Formula & Case & Theory & Remark & Bond length Ga-C [Å] & Bond length Ga-Si (to the surface) [Å] & Height above the adsorbate-free surface's top heavy atom [Å] \\
\hline
bare Si(100), with buckled dimers (p(2×2)) & Ga atom (in C4H10Ga; bonded to 2 C, and to Si of the surface) of reacted GaEt3 (split into C4H10Ga (on Si) and C2H5 (on Si)), coverage 0.85 per nm² & r²SCAN+rVV10 & other products may be lower & 1.97 & 2.43 & 1.8 \\